{"compound": "tetragonal VMn2Ni9", "space_group": "P4/mmm", "method": "r²SCAN", "11 component of the elastic stiffness tensor in Voigt notation [GPa]": 284, "12 component of the elastic stiffness tensor in Voigt notation [GPa]": 164, "13 component of the elastic stiffness tensor in Voigt notation [GPa]": 159, "33 component of the elastic stiffness tensor in Voigt notation [GPa]": 281, "44 component of the elastic stiffness tensor in Voigt notation [GPa]": 144, "66 component of the elastic stiffness tensor in Voigt notation [GPa]": 148}
{"compound": "monoclinic Pt2RhSi", "space_group": "C2/m", "method": "r²SCAN", "⟨q_Bader⟩(Pt) [e]": -0.63, "⟨q_Bader⟩(Rh) [e]": -0.27, "⟨q_Bader⟩(Si) [e]": 1.53}